PBEsol on HSE06 geometries run on monoclinic HfO2 [No. 14], interstitial Ru atom (Ru_i), charge +1, spin 1/2, about Ci symmetry, nucleus: Ru with 4 O at 2.06 to 2.07 Å and 2 Hf at 2.52 Å, part of the defect and with the most spin finished: site spin magnetisation (Voronoi-cell integration) = 0.797 electrons
PBEsol on HSE06 geometries run on Si, interstitial Fe atom (Fe_i), charge 0, spin 1, about Td symmetry, nucleus: Si with 4 Si at 2.34 to 2.38 Å and 1 Fe at 2.40 Å, 2.4 Å from the atom with the most spin, mean of 4 alike finished: site spin magnetisation (Voronoi-cell integration) = 0.046 electrons
DD-PBE0 on HSE06 geometries run on beta-Si3N4, interstitial Fe atom (Fe_i), charge +2, spin 2, about Ci symmetry, nucleus: Si with 4 N at 1.72 to 1.78 Å, 3.47 Å from the atom with the most spin, mean of 2 alike, the 2nd highest in isotropic coupling's size of 3 such finished: site spin magnetisation (Voronoi-cell integration) = 0.002 electrons
PBEsol on HSE06 geometries run on indium gallium zinc oxide InGaZnO4 [No. 10], Au substitutional on Ga (AuGa), Ga and Zn ordered in rows, charge +1, spin 1/2, about Cs symmetry, nucleus: Au with 5 O at 1.98 to 2.24 Å, part of the defect, 2.24 Å from the atom with the most spin finished: site spin magnetisation (Voronoi-cell integration) = 0.234 electrons